Formula  Method  Remark  Energy required to form an Au vacancy [eV]  Formation energy E_f of the Au self-interstitial defect [eV]
Au self-diffusion along the Σ5 (210)[001] symmetric tilt grain boundary in fcc Au  DFT-PBEsol  the same calculation in r2SCAN missed its lab check  0.26  0.60